DFT results

GGA-PBEsol predicts that CoNi3Cu2Sn6 (P-3m1) has a formation energy per atom of -0.19 eV atom⁻¹.
LAK gives Pb2SnSe2Te (Imm2) (remark: doubtful: it includes the strain energy of another functional's geometry) a formation energy per atom of -0.44 eV atom⁻¹.
rev-vdW-DF2 predicts that Fe3SSe2 (P4/nmm) has a formation energy per atom of -0.40 eV atom⁻¹.
GGA-PBEsol predicts that Cd5HgSTe5 (Cm) has a formation energy per atom of -0.36 eV atom⁻¹.